Simulation summary

At the r2SCAN+U level, CoTeO₄ (P2₁/c, No. 14) shows a vibrational free energy (50 K) of 72 meV/atom, a vibrational free energy (100 K) of 71 meV/atom, a vibrational free energy (200 K) of 63 meV/atom, a vibrational free energy (298 K) of 49 meV/atom, a vibrational free energy (600 K) of -30 meV/atom and a vibrational free energy (1000 K) of -190 meV/atom.
According to r2SCAN+U, MnCrSb₂O₈ (Cmmm, No. 65) has a vibrational free energy (50 K) of 76 meV/atom, a vibrational free energy (100 K) of 75 meV/atom, a vibrational free energy (200 K) of 68 meV/atom, a vibrational free energy (298 K) of 56 meV/atom, a vibrational free energy (600 K) of -18 meV/atom and a vibrational free energy (1000 K) of -171 meV/atom.
At the r²SCAN level, MgTiSiO₅ (Cc, No. 9) shows a vibrational free energy (50 K) of 84 meV/atom, a vibrational free energy (100 K) of 83 meV/atom, a vibrational free energy (200 K) of 77 meV/atom, a vibrational free energy (298 K) of 64 meV/atom, a vibrational free energy (600 K) of -7 meV/atom and a vibrational free energy (1000 K) of -155 meV/atom.
According to r²SCAN, Gd₃CuSnS₇ (P6₃, No. 173) has a vibrational free energy (50 K) of 34 meV/atom, a vibrational free energy (100 K) of 30 meV/atom, a vibrational free energy (200 K) of 11 meV/atom, a vibrational free energy (298 K) of -18 meV/atom, a vibrational free energy (600 K) of -149 meV/atom and a vibrational free energy (1000 K) of -383 meV/atom.